Computed values

Compound  Space group  Theory  CIE L*  CIELAB red-green coordinate a*  Color parameter b*  Metric chroma C*ab
YRh2Ge2  P4/nmm  r2SCAN  76  7  5  9